Calculated properties

Crystal	Space group	Method	Lattice constant a [angstrom]	c-axis lattice parameter [angstrom]	Mass density [g/cm^3]	Mean NN distance [angstrom]	Mean bond length at the As site for 4-fold coordination [angstrom]	expt.
zircon-type YAsO4	I41/amd	DFT (PBEsol)	7.064	6.298	4.815	1.805	1.709	a = 7.039, c = 6.272 Å (chernovite, single crystal), density 4.866 g/cm³ (chernovite, single crystal, calculated from X-ray cell)